Simulation summary

PBEsol+DMFT run on Ti4MnCo5 (P4/mmm, #123) finished: largest long-lived d-shell local moment in the paramagnetic state = 3.483 μB, largest instantaneous d-shell magnetic moment = 3.645 μB
HSE06+D3(BJ) run on In7GaTe2Se6 (Pm, #6), neutral V_In center (site 2 of 7), simulation box of 32 atoms (remark: doubtful) finished: net μ_spin per cell = 0.250 μB, largest on-site spin moment = 0.028 μB
GGA-PBEsol run on GeHfO3 (R3m, #160), Ta_Hf center, 1/9 substitution (remark: doubtful) finished: substitution energy = 3.35 eV
LDA+SOC run on Cs2WBr6 (Fm-3m, #225) finished: electronic density of states near the Fermi level (within about 0.2 eV) = 1.034 states/eV per atom
HSE run on V4Co5Sb5 (I-4), Mo substituting for V, 1 in 8 finished: substitution energy = 1.48 eV
GGA-PBEsol run on (11-20)-oriented CuSiAsS surface (R3m, #160), 5.6-Å-thick slab finished: electron work function = 5.20 eV
HSE run on Ga2Al (P4/mmm), Cd substituting for Ga, 1 in 36 finished: substitution energy = 0.22 eV
MACE-MPA-0 (machine-learned potential) run on BiIn3Sb2Te9 (P1, #1), neutral Bi_In center (site 1 of 3), vs. pure elements, 30 atoms/cell (remark: doubtful: it includes the strain energy of another functional's geometry) finished: formation enthalpy = 0.12 eV
OFR2 run on HfRhNiSn (F-43m), (110) surface, 6.7 Å film (remark: doubtful: it includes the strain energy of another functional's geometry) finished: γ_surf = 1.51 J/m²
optB86b-vdW run on (010)-oriented Cs2PdS2 surface (Immm, #71), 18.4-Å-thick slab finished: E_vac − E_CBM = 3.13 eV
rVV10 run on 2H-TaSe2 (P6_3/mmc, #194), Sn_Ta center, 1/8 substitution (remark: doubtful: the cell's symmetry or starting geometry may have kept it from a lower structure) finished: substitution energy = 3.00 eV
LDA run on Ag2B2TeSe3 (P1, #1) (remark: doubtful: it includes the strain energy of another functional's geometry) finished: ΔHf = 0.06 eV/atom
r²SCAN run on Fe3Al (Fm-3m), Zn substituting for Fe (next to 8 Fe), 1 in 24 finished: length of lattice vector a = 5.794 Å, mean distance between the dopant and its 8 nearest neighbours = 2.490 Å, ΔV_atom/V_atom = 0.411 %
r²SCAN run on VAu3 (P6_3/mmc, #194) (remark: not the ground state; doubtful: it includes the strain energy of another functional's geometry) finished: ΔHf = -0.02 eV/atom
r²SCAN run on clinopyroxene MgGeO3 (C2/c, #15), B_Ge center, 1/8 substitution finished: substitution energy = 0.62 eV
HSE run on Pt4PdCu4 (I4/mmm, #139) finished: electronic density of states near the Fermi level (within about 0.2 eV) = 0.382 states/eV per atom
PET-MAD-S 1.6 (machine-learned potential) run on Y2PtN2 (I4/mmm), neutral Pt interstitial, 25-atom cell, from the pure elements finished: formation enthalpy = 3.92 eV
r2SCANh run on Mg3Nb6O11 (P-3m1, #164) finished: calculated widest DOS gap near the Fermi level EF = 1.159 eV, calculated HOMO-LUMO energy gap ΔEHL = 1.159 eV
mBJ run on ordered Si0.5Ge0.375Sn0.125 (Pmm2, #25), neutral Ge_Sn center, simulation box of 32 atoms finished: calculated widest DOS gap near the Fermi level EF = 1.066 eV, calculated HOMO-LUMO energy gap ΔEHL = 1.066 eV
N12 run on Ag9Cu (Pmmm, #47), neutral V_Ag center (site 5 of 5), supercell of 40 atoms, under copper-rich conditions (remark: doubtful: it includes the strain energy of another functional's geometry) finished: formation enthalpy = 1.13 eV
GGA-PBEsol run on K2FeCuC6N6 (P-1, #2), neutral V_N center (site 3 of 3), vs. pure elements, 32 atoms/cell finished: formation enthalpy = 3.32 eV
r2SCAN0 run on Zr2TiVS8 (P-3m1, #164), Cl_S center (site 1 of 4), 1/24 substitution (remark: doubtful: the cells may differ in a second way, such as a distortion that only some of them made, so their differences needn't come from the stated change) finished: largest on-site spin moment = 1.545 μB
WC run on (010)-oriented Ca2PF surface (Pmmn, #59), 8.5-Å-thick slab finished: calculated VBM–CBM gap = 0.42 eV
HSE03 run on Ta6Nb (C2/m, #12) finished: calculated VBM–CBM gap = 0.00 eV
r2SCAN+D3(BJ) run on Nb2WSe2S4 (Cm, #8) finished: average distance between Se and its 3 nearest neighbours = 2.569 Å, average distance between S and its 3 nearest neighbours = 2.472 Å
LDA run on HgSe (Pmmn) (remark: doubtful: it includes the strain energy of another functional's geometry) finished: ΔHf = -0.10 eV/atom [experiment: HgSe (F-43m): formation enthalpy = -10.35 kcal/mol, or -0.2244 eV/atom (298 K)]
HSE run on (001)-oriented Mg2SiO4 surface (Fddd, #70), 13.5-Å-thick slab finished: E_vac − E_CBM = 2.80 eV
HSE run on ordered PbS0.5Te0.5 (P-1, #2), neutral Te_Pb center (next to 2 S and 4 Te), vs. pure elements, 32 atoms/cell (remark: doubtful: it includes the strain energy of another functional's geometry) finished: formation enthalpy = 1.62 eV
GGA-PBEsol run on InAuZrTe3 (P2_1/m, #11) finished: ΔHf = -0.50 eV/atom
GGA-PBEsol run on (010)-oriented CuNbO3 surface (P-1, #2), 13.5-Å-thick slab finished: E_vac − E_CBM = 4.30 eV
GGA-PBEsol run on Zr3RhGa5 (P-62m, #189) finished: softest optical mode frequency at q = 0 (negative if unstable) = 122.2 cm^-1
SevenNet-0 (machine-learned potential) run on V6ZnHgN (I4/mmm, #139) finished: ΔHf = -0.21 eV/atom